{"formula": "BaSrPtZn", "sg": "R3m", "case": "point defect Mg_Sr, 1 in 7", "xc": "AM05", "N(E) within ~0.4 eV of E_F [states/eV per atom]": 0.584}
{"formula": "Sn3Ge2", "sg": "Cm", "xc": "DFT (r2SCAN)", "N(E) within ~0.4 eV of E_F [states/eV per atom]": 0.414}
{"formula": "MgCoGe", "sg": "P4/nmm", "case": "point defect Ir_Co, 1 in 8", "xc": "HISS", "N(E) within ~0.4 eV of E_F [states/eV per atom]": 0.267}
{"formula": "Y4GaAsS2", "sg": "P2/m", "xc": "hybrid DFT (HSE06)", "N(E) within ~0.4 eV of E_F [states/eV per atom]": 0.224}
{"formula": "Ti2Nb2GaC3", "sg": "P63/mmc", "case": "point defect Mn_Ti, 8.33% Mn", "xc": "DFT (r2SCAN)", "N(E) within ~0.4 eV of E_F [states/eV per atom]": 0.396, "degree of spin polarisation around E_F [%]": -4.66, "total spin magnetic moment of the cell [μ_B]": 2.185, "maximum site-projected spin moment [μ_B]": 2.867}
{"formula": "L12 Ni3Si", "case": "point defect Be_Ni, 1 in 24", "xc": "HISS+SOC", "N(E) within ~0.4 eV of E_F [states/eV per atom]": 0.212}
{"formula": "Fe5Co6Ga", "sg": "Immm", "xc": "DFT (PBEsol)", "N(E) within ~0.4 eV of E_F [states/eV per atom]": 0.762, "degree of spin polarisation around E_F [%]": -54.18, "Hill shear modulus [GPa]": 102.0, "aggregate Young's modulus Y (VRH) [GPa]": 263.9, "maximum site-projected spin moment [μ_B]": 2.790, "isotropic Poisson ratio (VRH)": 0.293}
{"formula": "PdPtPTe3", "sg": "C2/m", "xc": "HSE12", "N(E) within ~0.4 eV of E_F [states/eV per atom]": 0.252}